## ordered ZrW$_{0.5}$Mo$_{0.5}$S$_{4}$ in #25, P$_{S}$ (next to 2 Mo and 1 Zr), site fraction 1/16
HISS results
electronic DOS in a window of about ±0.4 eV centered on the Fermi energy: 0.255 states/eV per atom